Formula	Space group	Case	Theory	Specific surface energy [J/m2]
NaTl3Te2	C2/m	(10-1) slab	r2SCAN+rVV10	0.2
Cu8In	I4/mmm	(110) slab	DFT (r2SCAN)	1.3
LaNb3O9	P2_1/m	(001) slab	DFT (r2SCAN)	0.7
CaTa2O6 (calcium metatantalate)	Pbcn	(010) slab	DFT (r2SCAN)	1.1